Computed values

| Crystal | Space group | Theory | Result |
|---|---|---|---|
| ordered KZn0.5Cd0.5As | P-4m2, No. 115 | DFT (PBEsol) | mean atomic volume 25.4 Å3/atom |
| Ca2GdIr | Cmcm, No. 63 | r2SCAN meta-GGA | density of states N(E) averaged over approximately E_F ± 0.2 eV 0.594 states/eV per atom; spin polarisation of the electronic states near the Fermi level 17.70 %; largest single-site spin moment (m_max) 7.074 Bohr magnetons |